First-principles data

Calculations on NiPdSi2 in No. 31 with MACE-MPA-0 (machine-learned potential) yield an E_form of -0.49 eV/atom.
Calculations on the (11-20) surface of TaNbC2 in R-3m (9.4 Å film) with r2SCAN yield a surface formation energy of 3.28 J/m^2.
Calculations on BiSbSe2Te in No. 160 with MACE-MPA-0 (machine-learned potential) (remark: doubtful: it includes the strain energy of another functional's geometry) yield an E_form of -0.25 eV/atom.
With HSE06@PBE, we obtain for a (010)-oriented surface of ordered Hf0.5Zr0.5O2 in No. 11 (3.6 Å thick film) an ionization potential of 7.40 eV.